First-principles data

With r²SCAN, we obtain for MgPd₄Ag₄ in I4/mmm an average volume per atom of 16 Å³ per atom.

With HISS, we obtain for a neutral Co-on-Zr antisite (next to 8 Co and 6 Zr) in Zr3Co2Zn in P4/mmm (24-atom cell) (remark: doubtful: the cells may be in different spin or electronic states, so their differences needn't come from the stated change) a near-Fermi-level density of states (DOS, window half-width ≈ 0.4 eV) of 0.416 states/eV per atom and a net spin magnetic moment per cell of 10.26 μ_B.

With HSE06, we obtain for a 2D form of ordered SnS₀.₅Se₁.₅ in P2/m (number of layers: 1) a theoretical energy gap of 1.6 eV.

Calculations on Ti₂MnCo₆As₆ in R-3 with PBEsol yield a near-Fermi-level density of states (DOS, window half-width ≈ 0.4 eV) of 0.799 states/eV per atom, an electron spin polarization in an energy window around EF of -3.11 %, a highest spin moment of any atom of 3.207 μ_B and a mixing enthalpy with respect to P-3m1 TiCo₂As₂ and P-3m1 MnCo₂As₂ of 7.288 meV atom⁻¹.

With MVS, we obtain for a 2D form of CoCl₃ (cobalt(III) chloride) in R-3 (number of layers: 1) an ionization energy of 7.3 eV.

With PBEsol+D3(BJ), we obtain for a substitutional Ge impurity at the P site in PH₄I in P4/nmm (1 of 8 replaced) (remark: doubtful: the moment doesn't fit the electron count, so bands are partly filled on this k-mesh) a theoretical widest gap in the density of states around EF of 3.767 eV and a theoretical occupied-unoccupied gap of 0.000 eV.

With r²SCAN+D3(BJ), we obtain for a 2D form of NbW₄S₅Se₅ in Cm (number of layers: 1) a cleaving energy of 0.5 J/m^2.

With r²SCAN, we obtain for a substitutional Pt impurity at the Ag site (12-fold site) in Ag₂Cu₃Al₅ in Cm (dopant: Pt, 16.7%) a near-Fermi-level density of states (DOS, window half-width ≈ 0.4 eV) of 0.202 states/eV per atom.

Calculations on the (100) AlTiTaO₆ surface in P4₂nm (film thickness 9.2 Å) with AM05 yield an electron affinity of 5.1 eV.

With PET-MAD-S 1.6 (machine-learned potential), we obtain for WPd5Cu4 in P4/mmm (remark: without LO-TO splitting) a highest Γ-point phonon frequency of 232 1/cm.

Calculations on the (010) Ag₂SnTe₃ surface in Fdd2 (film thickness 20.3 Å) with r²SCAN yield a theoretical lowest direct band-gap energy E_dir of 0.346 eV.

Calculations on the neutral B interstitial in Ag₆Cu₅Al in Amm2 (relative to the pure elements, supercell of 36 atoms) with HSE06 (remark: doubtful: it includes the strain energy of another functional's geometry) yield a ΔEf of 1.8 eV.

Calculations on the (100) ordered Mg₀.₂Hg₀.₈Se surface in I-4m2 (film thickness 4.3 Å) with N12-SX yield a theoretical energy gap of 2.0 eV.

With HSE06, we obtain for the (10-10) surface of Sn3BiTe4 in R-3m (6.6 Å film) a theoretical energy gap of 0.0 eV.

Calculations on Sc substituting for Ta in TaS2 in R-3m (8.33% Sc) with r²SCAN+D3(BJ) yield a unit cell dimension a of 3.393 angstrom, a c lattice constant of 18.09 angstrom, an average distance from the dopant site to its 6 nearest neighbors of 2.521 angstrom and a ΔV/V (per-atom volumes) of 1.680 %.

Calculations on a substitutional Cd impurity at the Al site in ordered In₀.₅Al₀.₅Sb in R3m (1 of 7 replaced) with LDA (remark: doubtful: it includes the strain energy of another functional's geometry) yield a ΔE_sub of 0.7 eV.